compound & symmetry & case & method & magnetic moment of the platinum atom in the minimum-energy configuration [μ_B] & defect-induced volume change upon relaxation, lowest-energy state [Å^3] & shortest Pt-Zr distance in the lowest-energy state [angstrom] \\
\hline
ZrC (zirconium carbide) & Fm3̄m, No. 225 & vacancy-mediated platinum diffusion, substitutional on the C site, paired with V_C & r2SCAN & 0 & 17.6 & 2.52 \\